Simulation summary

crystal & system & theory & ΔZPE (adsorbed reactants → transition state) [eV] & zero-point vibrational energy (ZPVE) correction to the transition state energy with respect to the isolated reactants [eV] & ZPE correction to E_ads (before reaction) [eV] & ZPE(separated products) − ZPE(separated reactants) [eV] \\
\hline
α-cristobalite SiO2(101) surface with 4.9 single silanol groups/nm² & reaction OH* + NH3 → NH2* + H2O (surface group's replacement), computational cell spanning 1.63 nm^2 & r2SCAN+rVV10 & -0.01 & 0.08 & 0.09 & -0.02 \\